Computed values

formation of Hacac* and Rh(acac)* from Rh(acac)2* and H* on Rh(100), Hacac: acetylacetone (enol), acac: acetylacetonate
functional: rev-vdW-DF2
remark: the saddle is only one stage's, and another may be higher; DFT didn't follow the whole path
Rh-O bond length in the transition state (breaking bond): 2.15 angstrom
length of the forming O-H bond in the transition state: 1.35 angstrom
ν$_{imag}$ of the transition state (magnitude, slab frozen): 1164 cm^-1
Q$_{ads}$^TS (Bader, net): -0.66 e
zero-point vibrational energy correction to the forward reaction barrier: -0.07 eV